First-principles data

## diffusion of the Ni vacancy along the Σ9 (221)[1-10] symmetric tilt grain boundary in CsCl-type NiAl
r²SCAN results
remark: not checked against measurements
segregation energy from the same defect in bulk NiAl (negative if bound): -0.11 eV

## hexagonal AlN (aluminum nitride) (space group P63mc), Be solute atom at an Al lattice site near the I1 SF on (0001), charge state -1
PBEsol on r2SCAN geometries results
remark: not checked against measurements
segregation energy (on the site nearest the fault plane, negative if bound, from the side of the polar fault on which the guest's energy is lower): 0.271 eV
segregation energy (on the lowest site near the fault, negative if bound, from the side of the polar fault on which the guest's energy is lower): 0.009 eV

## polar o-phase of ZrO2 (space group Pca2_1) doped with V at 12.5% of cation sites and charge-balanced by vacancies on 3.12% of cation sites, fully relaxed, one Zr27V4O64 SQS, uniform shift-across (SA) switching path through Pbcm, O passing through the cation planes
GGA-PBEsol results
remark: the same calculation in r2SCAN+rVV10 missed its lab check; real films switch at far lower fields
intrinsic coercive field from the path's steepest slope (forward): 18.9 MV/cm
intrinsic coercive field from the path's steepest slope (backward): 27.0 MV/cm

## InAl7N8 (space group Cm), Au on Al's site, an ordered alloy, on the 4b site with 4 N neighbours at a mean 1.90 Å, with the pure elements as reservoirs
r2SCAN with HSE06 band edges results
remark: not checked against measurements
formation energy with Fermi level in mid gap: 7.80 eV
most stable charge with Fermi level in mid gap: -1 e

## (01-12) InF3 surface, reaction In* + 3 F* + 2 Hhfac(g) → In vacancy + InF(hfac)2(g) + 2 HF(g) at a top In atom (originally bonded to 6 F), lateral cell area of 1.17 nm²
r2SCAN+rVV10 results
remark: this method missed its lab check on which materials etch
overall reaction energy per atom removed: 3.72 eV

## amorphous indium gallium zinc oxide with an atomic ratio of In:Ga:Zn = 1:3:2, O atom (bonded to 2 Ga and 2 Zn; 3.79 Å from the defect) at an O vacancy holding one H (charge -1; as H on metal; the missing O was bonded to 2 In, 1 Ga and 1 Zn; nearest metals In at 2.0 Å, In at 2.2 Å, Ga at 2.2 Å, Zn at 2.3 Å and Ga at 3.5 Å)
r²SCAN results
remark: not checked against measurements; a learned potential made the glass; metals trap two of the electrons, and in HSE06 such forms are almost never as stable as charge +1; without the cell's charged background, about 0.2 eV higher per unit of positive charge; with the core hole its sign may differ
initial-state O 1s binding-energy shift (relative to its element's mean in the defect-free film): 0.35 eV
initial-state O 1s binding-energy shift (relative to the same atom without the defect): 0.07 eV

## gaseous TeS, name: tellurium monosulfide
ωB97M-V//ωB97X-D3(BJ) results
adiabatic electron affinity: 2.06 eV

## Σ25 (710)[001] symmetric tilt grain boundary in rock-salt TiN
r2SCAN + Landauer transport results
remark: this method missed its lab check on pure metals' clean boundaries; may not be converged
specific resistance: 1.64 fΩ m²
mean electron reflection probability: 65.2 %
Landauer conductance per area: 0.3987 ×10¹⁵ S/m²